First-principles data

- orthorhombic ordered Li<sub>2</sub>Hg<sub>0.25</sub>Cd<sub>0.75</sub>Cl<sub>4</sub> (Pmmm): r2SCAN+rVV10 cell volume per atom 20.3 A^3/atom
- hexagonal BaAu<sub>2</sub> (P6/mmm): DFT (r2SCAN) formation energy -0.82 eV/atom
- triclinic Zr<sub>4</sub>FeAl<sub>3</sub> (P1): DFT (r2SCAN) calculated band gap E<sub>g</sub> 0.00 eV
- orthorhombic CoGa<sub>3</sub> (Cmcm): DFT (r2SCAN) total magnetic moment per atom 0.00 μB/atom
- monoclinic Be<sub>7</sub>Te<sub>5</sub>Se<sub>2</sub> (C2): hybrid DFT (HSE06) total magnetic moment per atom 0.00 μB/atom
- orthorhombic ordered CsSe<sub>0.5</sub>S<sub>0.5</sub> (Imm2): hybrid DFT (HSE06) calculated band gap E<sub>g</sub> 2.48 eV
- Ba3Ti2SnO9 (P-3m1): r2SCAN+rVV10 total magnetic moment per atom 0.00 μB/atom
- CaBe2N2 (I4/mcm), (001) surface: r2SCAN+rVV10 IP 1.96 eV
- AgCu2I3 (Imm2): r2SCAN+rVV10 cell volume per atom 29.1 A^3/atom
- Sr3SnSe4 (I-43m): r2SCAN+rVV10 formation energy -1.87 eV/atom
- CaPt3O4 (Pm-3n), (221) surface: r2SCAN+rVV10 surface energy per unit area 1.79 J m⁻²
- tetragonal ThRu<sub>2</sub>Si<sub>2</sub> (I4/mmm), (001) surface, another cut: DFT (r2SCAN) vacuum work function 2.36 eV